Relaxed structures from a DFT study of the reaction Ru(C6H6)(chd)* → Ru(cyclo[CH2CHCHCHCHCH])(C6H6)* + H* on Ru(10-15) precovered with 5.9 NH per nm²

They can include metastable forms and reference structures, such as a clean host or a free molecule. Learned potentials proposed many of the starting structures, and made any amorphous part.

A slab (H10N10Ru100), relaxed in rev-vdW-DF2 with the first 50 atoms held:
120
Lattice="14.2115 0 0 -6.4626 11.9131 0 0 0 25" pbc="T T F"
Ru 7.378 0.919 6
Ru 6.086 3.301 6
Ru 4.793 5.684 6
Ru 3.501 8.067 6
Ru 2.208 10.449 6
Ru 0.273 0.148 6.134
Ru -1.02 2.53 6.134
Ru -2.312 4.913 6.134
Ru -3.605 7.296 6.134
Ru -4.897 9.678 6.134
Ru 4.793 1.058 6.803
Ru 3.501 3.441 6.803
Ru 2.208 5.824 6.803
Ru 0.916 8.206 6.803
Ru -0.377 10.589 6.803
Ru 11.899 0.287 6.937
Ru 10.607 2.67 6.937
Ru 9.314 5.053 6.937
Ru 8.022 7.435 6.937
Ru 6.729 9.818 6.937
Ru 2.208 1.198 7.607
Ru 0.916 3.581 7.607
Ru -0.377 5.963 7.607
Ru -1.669 8.346 7.607
Ru -2.962 10.729 7.607
Ru 9.314 0.427 7.741
Ru 8.022 2.81 7.741
Ru 6.729 5.192 7.741
Ru 5.437 7.575 7.741
Ru 4.144 9.957 7.741
Ru -0.377 1.338 8.411
Ru -1.669 3.72 8.411
Ru -2.962 6.103 8.411
Ru -4.254 8.485 8.411
Ru -5.547 10.868 8.411
Ru 6.729 0.567 8.544
Ru 5.437 2.949 8.544
Ru 4.144 5.332 8.544
Ru 2.852 7.714 8.544
Ru 1.559 10.097 8.544
Ru 11.25 1.477 9.214
Ru 9.957 3.86 9.214
Ru 8.665 6.242 9.214
Ru 7.372 8.625 9.214
Ru 6.08 11.008 9.214
Ru 4.144 0.706 9.348
Ru 2.852 3.089 9.348
Ru 1.559 5.471 9.348
Ru 0.267 7.854 9.348
Ru -1.026 10.237 9.348
Ru 8.661 1.629 10.006
Ru 7.378 3.988 10.008
Ru 6.107 6.399 10.048
Ru 4.796 8.77 10.011
Ru 3.518 11.153 10.049
Ru 1.569 0.845 10.107
Ru 0.269 3.239 10.12
Ru -2.308 7.979 10.126
Ru -3.602 10.389 10.107
Ru -1.039 5.606 10.154
Ru 6.076 1.761 10.794
Ru 4.79 4.12 10.792
Ru 3.486 6.532 10.81
Ru 2.2 8.889 10.799
Ru 0.897 11.285 10.793
Ru 13.169 0.974 10.93
Ru 11.902 3.37 10.93
Ru 10.599 5.745 10.93
Ru 9.287 8.126 10.924
Ru 8.04 10.532 10.941
Ru 3.453 1.885 11.624
Ru 2.172 4.246 11.583
Ru 0.902 6.62 11.576
Ru -0.432 9.049 11.619
Ru -1.709 11.405 11.621
Ru 10.629 1.081 11.834
Ru 7.998 5.936 11.831
Ru 6.748 8.238 11.834
Ru 5.422 10.685 11.837
Ru 9.335 3.523 11.872
Ru 0.93 1.996 12.314
Ru -3.034 9.24 12.311
Ru -4.216 11.591 12.322
Ru -0.26 4.435 12.367
Ru 5.362 5.954 12.472
Ru -1.571 6.908 12.486
Ru 2.71 10.75 12.499
Ru 7.853 1.16 12.598
Ru 6.538 3.553 12.605
Ru 4.004 8.347 12.635
Ru 8.775 9.382 13.105
Ru 7.488 11.784 13.103
Ru 5.409 1.399 13.241
N 9.518 2.02 13.208
Ru 12.638 2.169 13.191
N 8.167 4.494 13.21
Ru 11.412 4.651 13.211
Ru 10.002 7.013 13.177
N 5.671 9.232 13.204
Ru 4.144 3.771 13.318
Ru 1.535 8.541 13.32
Ru 0.279 10.968 13.25
N 11.908 0.261 13.425
Ru 2.86 6.198 13.355
N 8.005 7.451 13.428
N -0.468 8.286 13.553
N -1.147 3.876 14.086
H 9.812 2.158 14.183
H 8.455 4.683 14.178
N -2.602 6.41 14.153
H 5.999 9.424 14.16
H 11.385 0.005 14.274
H 7.499 7.153 14.274
H -1.019 8.774 14.282
N 3.083 7.922 14.405
N 3.489 4.915 14.696
H -0.696 4.075 14.986
H -2.212 6.647 15.074
H 3.417 8.1 15.358
H 3.901 5.125 15.615
